{"formula": "VH₂ contact on α-Ga₂O₃(112̄0)", "xc": "r²SCAN", "interface energy E_int [J/m2]": -1.70}
{"formula": "WSi₂ contact on Ge(111)", "xc": "r²SCAN", "interface energy E_int [J/m2]": 1.77}
{"formula": "Ru contact on GaN(0001̄)", "xc": "r²SCAN", "interface energy E_int [J/m2]": 2.33}
{"formula": "NbB contact on AlP(001)", "xc": "r²SCAN", "interface energy E_int [J/m2]": 1.69}
{"formula": "NiB contact on AlN(0001̄)", "xc": "r²SCAN", "interface energy E_int [J/m2]": 1.93}
{"formula": "NbAu₂ contact on ZnSe(001)", "xc": "r²SCAN", "interface energy E_int [J/m2]": 1.11}
{"formula": "W on AlGaN2(10-10)", "xc": "r²SCAN", "interface energy E_int [J/m2]": 2.37}
{"formula": "PdH contact on SiGe(001)", "xc": "r²SCAN", "interface energy E_int [J/m2]": -0.86}
{"formula": "ScIn₃ contact on Ga₂AsSb(001)", "xc": "r²SCAN", "interface energy E_int [J/m2]": 0.30}
{"formula": "NbGa₃ contact on AlN(101̄0)", "xc": "r²SCAN", "interface energy E_int [J/m2]": 2.36}
{"formula": "CoSi contact on c-BN(110)", "xc": "r²SCAN", "interface energy E_int [J/m2]": 4.31}
{"formula": "TiS contact on 4H-SiC(0001̄)", "xc": "r²SCAN", "interface energy E_int [J/m2]": 1.28}